Calculated properties

Within DFT-r2SCAN, HfTi₂N₄ (P-1, #2) is found to have a volumetric mass density of 6.83 g/cm³, an energy relative to competing phases of 73 meV atom⁻¹ and an atomisation energy per atom of 6.67 eV atom⁻¹. Within DFT-r2SCAN, CaFeAl₂ (Cmcm, #63) is found to have a bulk modulus of 54 GPa. RbMnP (I4/mmm) was studied in r²SCAN+rVV10, where its net magnetization equals 0.00 μB per atom. Within DFT-PBEsol, Ti₄CrGa₁₄Ge (I4/m, #87) is found to have a computed band gap of 0.00 eV. TaVS₆ (Pm, #6) was studied in DFT-r2SCAN, where its cell volume per atom equals 18.6 Å³ per atom. Within DFT-r2SCAN, orthorhombic CoTe₂ (Pnnm, #58) is found to have a largest atom-resolved magnetic moment of 1.17 μB, a net magnetization of 0.17 T, an absolute DOS spin polarization at EF of 100 % and a ferromagnetic stabilization energy relative to the lowest competing magnetic order of 86.5 meV per magnetic atom. Within r²SCAN+rVV10, BaPdSc₂O₆ (Cmcm, #63) is found to have a formation energy of -2.74 eV atom⁻¹. Within DFT-r2SCAN, the (001) surface of NaSrP (Pnma) is found to have a specific surface energy of 0.70 J m-2. Mg₃PN (R-3c, #167) was studied in DFT-HSE06, where its computed band gap equals 2.39 eV. Na₂W₄O₁₃ (P-1, #2) was studied in DFT-r2SCAN, where its formation energy equals -2.27 eV atom⁻¹. Within DFT-r2SCAN, Si₃B₄ (P-1, #2) is found to have a net magnetization of 0.00 μB per atom. Ti₃CrCo₄GeSi₃ (Pm, #6) was studied in DFT-r2SCAN, where its cell volume per atom equals 12.8 Å³ per atom. Within r²SCAN+rVV10, MnRh2S4 (Fd-3m) is found to have a cell volume per atom of 17.7 Å³ per atom. Within r²SCAN+U+rVV10, TiN₂O₆ (P-31c, #163) is found to have a formation energy of -0.99 eV atom⁻¹. Within DFT-r2SCAN, the Cs₄CuAlTe₄ (010) surface (I222, #23) is found to have a specific surface energy of 0.11 J m-2. Within DFT-r2SCAN, LaNbSn₂ (Amm2, #38) is found to have a cell volume per atom of 27.4 Å³ per atom.